Calculated properties

1. H interstitial defect in amorphous InGaZnO4, number of atoms: 168, sample index: 8: HISS (remark: a learned potential made the glass; not checked against measurements) depth of the (+1/-1) level below the conduction band edge with each charge state at its most stable site and only the hydride counted at -1 -0.58 eV, CTL (+1/-1) depth from the CBM, most stable site at each charge -0.43 eV